DFT results

Within HSE06 hybrid DFT, Fe on the Al site in Al$_{3}$GaP$_{4}$ [P$\bar{4}$3m, #215] (an ordered alloy) is found to have a d$_{min}$(Fe–P), q = 0 of 2.36 Å, an off-center distance of the Fe dopant, charge state 0 of 0.00 Å, a d$_{min}$(Fe–P), q = -1 of 2.38 Å and an off-center distance of the Fe dopant, charge state -1 of 0.00 Å.